Computed values

(110)-oriented tetragonal Hf2Nb2Zn surface (space group I4/mmm, no. 139), 9.4 Å thick / HSE (remark: doubtful: it includes the strain energy of another functional's geometry) / E_surf 2.0 J/m2
(001)-oriented monoclinic Mn2Ni4Zn3 surface (space group C2/m, no. 12), 22.1 Å thick / MACE-MPA-0 (machine-learned potential) / E_surf 1.4 J/m2
(101)-oriented tetragonal Sr2BiF2 surface (space group I4/mmm, no. 139), 7.8 Å thick / r²SCAN / E_surf 0.7 J/m2
(10-10)-oriented hexagonal Pd6AlSn2 surface (space group P-62m, no. 189), 12.1 Å thick / GGA-PBEsol / E_surf 1.4 J/m2
HfZrAsP (space group P-3m1), (11-20) surface, 7.4 Å film / GGA-PBEsol / E_surf 1.9 J/m2
(100)-oriented orthorhombic Zr2Co2Sn surface (space group Cmmm, no. 65), 7.7 Å thick / HSE (remark: doubtful: it includes the strain energy of another functional's geometry) / E_surf 1.9 J/m2
(10-11)-oriented trigonal Ta10Ge7 surface (space group P-31m, no. 162), 8.4 Å thick / LDA (remark: doubtful: it includes the strain energy of another functional's geometry) / E_surf 2.1 J/m2
(001)-oriented cubic Zr3Zn2O surface (space group P4_132, no. 213), 7.2 Å thick / optPBE-vdW (remark: doubtful: it includes the strain energy of another functional's geometry) / E_surf 1.8 J/m2
(100)-oriented tetragonal ScRhCuSi2 surface (space group I-4m2, no. 119), 3.8 Å thick / GGA-PBEsol / E_surf 1.8 J/m2
(10-10)-oriented trigonal Zr8NO2 surface (space group P-3m1, no. 164), 11.7 Å thick / HSE03 (remark: doubtful: it includes the strain energy of another functional's geometry) / E_surf 1.6 J/m2
(100)-oriented tetragonal EuIr2Si2 surface (space group I4/mmm, no. 139), 6.1 Å thick / GGA-PBEsol / E_surf 2.1 J/m2
(10-10)-oriented trigonal Y2ZrN3 surface (space group P-3m1, no. 164), 5.8 Å thick / HSE (remark: doubtful: it includes the strain energy of another functional's geometry) / E_surf 2.2 J/m2
(11-20)-oriented rhombohedral IrRh2Pt surface (space group R-3m, no. 166), 4.1 Å thick / vdW-DF-cx (remark: doubtful: it includes the strain energy of another functional's geometry) / E_surf 3.2 J/m2
(110)-oriented tetragonal Mg3Sc4Cu surface (space group P4/mmm, no. 123), 6.9 Å thick / r²SCAN / E_surf 1.2 J/m2
(11-20)-oriented hexagonal Mo4GaGeC2 surface (space group P-6m2, no. 187), 4.6 Å thick / r²SCAN+SOC (remark: doubtful: it includes the strain energy of another functional's geometry) / E_surf 2.1 J/m2
(11-20)-oriented rhombohedral CdZn2S2Se surface (space group R3m, no. 160), 7.9 Å thick / LDA (remark: doubtful: it includes the strain energy of another functional's geometry) / E_surf 0.4 J/m2
(110)-oriented tetragonal Ag4SnSb surface (space group P4/mmm, no. 123), 10.5 Å thick / LDA (remark: doubtful: it includes the strain energy of another functional's geometry) / E_surf 0.6 J/m2
(001)-oriented tetragonal Fe3Pt2 surface (space group I4/mmm, no. 139), 9.2 Å thick / PET-OMat-S (machine-learned potential) / E_surf 2.4 J/m2
(100)-oriented tetragonal NiZrP2 surface (space group P4/nmm, no. 129), 7.2 Å thick / AM05 (remark: doubtful: it includes the strain energy of another functional's geometry) / E_surf 1.9 J/m2
(010)-oriented monoclinic Sc2Fe2CSn2 surface (space group C2/m, no. 12), 8.4 Å thick / vdW-DF (remark: doubtful: it includes the strain energy of another functional's geometry) / E_surf 1.4 J/m2
(10-10)-oriented rhombohedral CdCN2 surface (space group R-3m, no. 166), 5.1 Å thick / r²SCAN+D3(BJ) / E_surf 1.2 J/m2
(100)-oriented tetragonal La3GeN surface (space group P4/mbm, no. 127), 7.0 Å thick / r²SCAN+rVV10+SOC / E_surf 0.9 J/m2
(001)-oriented tetragonal Sc2IrO6 surface (space group P4_2/mnm, no. 136), 18.7 Å thick / r²SCAN / E_surf 1.6 J/m2
(010)-oriented monoclinic Cd2ZnWO6 surface (space group P2_1/c, no. 14), 8.2 Å thick / r²SCAN / E_surf 1.0 J/m2
(11-20)-oriented rhombohedral TaTiSi2 surface (space group R-3m, no. 166), 7.1 Å thick / GGA-PBEsol / E_surf 2.1 J/m2
Fe6PdNi5 (space group Cmmm), (010) surface, 15.9 Å film / MACE-MPA-0 (machine-learned potential) / E_surf 2.5 J/m2
(110)-oriented tetragonal TiNbPdZn surface (space group P4mm, no. 99), 4.0 Å thick / HSE (remark: doubtful: it includes the strain energy of another functional's geometry) / E_surf 1.8 J/m2
Ta4PtNi (space group P4/mcc), (101) surface, 3.9 Å film / r²SCAN / E_surf 2.7 J/m2
rock-salt ThN (space group Fm-3m), (001) surface, 12.8 Å film / HISS (remark: doubtful: it includes the strain energy of another functional's geometry) / E_surf 1.3 J/m2
BaRuP (space group P4/nmm), (100) surface, 8.1 Å film / HSEsol+SOC (remark: doubtful: it includes the strain energy of another functional's geometry) / E_surf 1.1 J/m2
BaMn2Ge2 (space group I4/mmm), (100) surface, 6.0 Å film / r²SCAN (remark: doubtful: it includes the strain energy of another functional's geometry) / E_surf 1.1 J/m2
(001)-oriented cubic AuBiAs surface (space group P2_13, no. 198), 6.6 Å thick / BLYP (remark: doubtful: it includes the strain energy of another functional's geometry) / E_surf 0.1 J/m2